VWO4 (Pmc2_1), fixed TiVO4 cell by HSE06 hybrid DFT → theoretical band-gap energy 0.00 eV
Hf2Pt3Si4 (P-3m1) by N12 → R(589 nm) 45.49 %, n(589 nm) 3.616, optical extinction coefficient at a wavelength of 589 nm 2.286, n(193 nm) 2.281, optical extinction coefficient at a wavelength of 193 nm 2.042
CO2 (Pa-3), at 4 GPa by rVV10 → lowest ω_opt(Γ) (< 0 if imaginary) 104.4 cm⁻¹
Mg7Sn (Fm-3m) by HSEsol → DOS within ~0.2 eV of EF 0.291 states/eV per atom
MnFe2Ni5 (Cmmm) by DFT-LDA (remark: doubtful: it includes the strain energy of another functional's geometry) → heat of formation 0.01 eV/atom
Sn2Pb5Si (Pmm2) by DFT-LDA → DOS within ~0.2 eV of EF 0.229 states/eV per atom
CsTlTcFCl5 (Imm2) by r2SCAN+SOC → V/N 27.3 Å³ per atom
Zr4NO (I4_1md) by SCAN+rVV10 (remark: doubtful: it includes the strain energy of another functional's geometry) → heat of formation -1.75 eV/atom